First-principles data

HSE gives a Hf atom (bonded to 7 O at 2.04 to 2.25 Å; 4.9 Å into the amorphous HfO2 from the SiO2/HfO2 interface nearest the channel's lower face) in a stack of film of HfO2 on nitrided-SiO2/Si(001) (remark: one small model of the interface) a ground-state Hf partial charge from intrinsic atomic orbitals of 1.58 e. HSE predicts that a Hf atom (bonded to 6 O at 2.02 to 2.24 Å; 2.1 Å from the defect's centre; 4.0 Å into the monoclinic HfO2 from the interface) at an O vacancy (charge -1; spin moment 1 μB; 2.5 Å into the monoclinic HfO2 from the interface) in a stack of monoclinic HfO2(001)/amorphous SiO2 stack (remark: one small model of the interface) has a ground-state Hf partial charge from intrinsic atomic orbitals of 1.20 e. HSE predicts that a Hf atom (bonded to 6 O at 1.97 to 2.51 Å; 2.6 Å from the defect's centre; 0.7 Å into the amorphous Hf0.5Zr0.5O2 from the interface) at an O vacancy (charge +2; 2.7 Å into the amorphous Hf0.5Zr0.5O2 from the interface) in a stack of amorphous Hf0.5Zr0.5O2 on amorphous SiO2 (remark: one small model of the interface; includes a wider rearrangement of the stack; atoms move off their sites) has a ground-state Hf partial charge from intrinsic atomic orbitals of 1.64 e.